DFT results

## Pt2Se8SnTi (P3m1, no. 156)
GFN1-xTB (tight binding) results
remark: doubtful: it relaxed to a cell whose proportions differ from the given one's by over 8%
density of states within about 0.4 eV of the Fermi energy: 0.828 states/eV per atom

## (100)-oriented In8Sr surface (I4/mmm, no. 139), 14.7 Å slab
DFT (LDA) results
theoretical electronic band gap: 0.00 eV

## AlCInSc2 (P4/mmm, no. 123), Zn dopant on an In site, 12.5% Zn doping
DFT-r2SCAN results
lattice constant a: 4.604 Å
lattice parameter c: 3.985 Å
mean dopant-site bond length (CN = 12): 3.072 Å
change in cell volume per atom: -0.683 %

## In6NiRh5 (P2/m, no. 10)
DFT-PBEsol results
formation energy from the elements: -0.37 eV per atom

## CoNi2Pt12 (I4/m, no. 87)
EAM (force field) results
elastic stiffness c44: 97.66 GPa
highest zone-center phonon frequency of the computed cell: 202.0 cm⁻¹
alloy formation enthalpy from the I4/m parent compounds Pt4Ni and Pt4Co: -0.015 meV per atom
Poisson's ratio (Voigt–Reuss–Hill average): 0.378
longitudinal wave velocity of the polycrystalline aggregate: 4.384 km s⁻¹
S-wave velocity of the polycrystalline material: 1.944 km s⁻¹

## (100)-oriented AlBiO6Sr2 surface (I4/m, no. 87), 8.3 Å slab
DFT (LDA) results
valence band maximum below the vacuum level: 5.71 eV

## ClCoSe (C2/m, no. 12)
r²SCANh results
theoretical electronic band gap: 2.00 eV

## (10-10)-oriented AgGaSc surface (P-62m, no. 189), 6.4 Å slab
DFT-PBEsol results
density of states within about 0.2 eV of the Fermi energy: 0.969 states/eV per atom

## Al4N2PAs (P3m1)
DFT-r2SCAN results
density of states within about 0.2 eV of the Fermi energy: 0.031 states/eV per atom

## Co3NiTi2 (R-3m, no. 166)
DFT-r2SCAN results
lattice constant a: 4.675 Å
lattice parameter c: 11.37 Å

## AlGa3In2P4Sb2 (Cm, no. 8)
DFT-HSE06 results
theoretical electronic band gap: 0.52 eV

## CdS2SeZn2 (P63mc, no. 186)
SevenNet-l3i5 (machine-learned potential) results
formation energy from the elements: -0.71 eV per atom

## HfSSe9Sn4 (Cm, no. 8)
rVV10 results
formation energy from the elements: -0.49 eV per atom

## AsAu2Ba2Sn (P-6m2, no. 187), neutral vacant Au site (next to 3 As), cell size N_atoms = 24
WC results
density of states within about 0.4 eV of the Fermi energy: 0.557 states/eV per atom

## wurtz-stannite Cu2S4SiZn, W dopant on a Si site, 1/4 substitution
GW (G0W0@r²SCAN) results
theoretical maximum gap around the Fermi energy: 1.264 eV
theoretical HOMO-LUMO gap: 1.264 eV
observed: undoped Cu2S4SiZn (orthorhombic, wurtzite-derived, Pmn21): band gap = 3.04 eV

## (010)-oriented K2PdS2 surface (Cmc21, no. 36), 5.7 Å slab
AM05 results
electron affinity: 1.38 eV

## AlC2Zr3 MAX phase, P dopant on a C site, 1/12 substitution
DFT-PBEsol results
substitution energy: -0.03 eV

## Ca2O4Pt (Pbam, no. 55)
DFT-r2SCAN results
remark: doubtful
m_h* (harmonic average over directions): 2.097 m₀

## CoIr2Mn (I-4m2, no. 119)
DFT-r2SCAN results
magnetic moment: 0.97 μB/atom

## AuBaBi2Pt (P21/m, no. 11)
DFT-r2SCAN results
formation energy from the elements: -0.66 eV per atom

## (010)-oriented AsCdSbSn surface (Cc, no. 9), 4.5 Å slab
HLE16 results
electron affinity: 4.94 eV

## (100)-oriented Cd4MnS4Se surface (I-4, no. 82), 4.6 Å slab
PBEsol+DMFT results
largest persistent d-electron local moment in the paramagnet: 4.736 Bohr magnetons
instantaneous d-shell moment (maximum over sites): 4.764 Bohr magnetons

## (001)-oriented Fe4ScSi2 surface (P42/mnm, no. 136), 5.6 Å slab
HISS results
magnetic moment: 1.64 μB/atom

## (10-11)-oriented Cr6Ge6Sc surface (P6/mmm, no. 191), 7.6 Å slab
DFT-r2SCAN results
remark: doubtful: the cells may be in different spin or electronic states, so their differences needn't come from the stated change
surface energy per unit area: 1.32 J/m2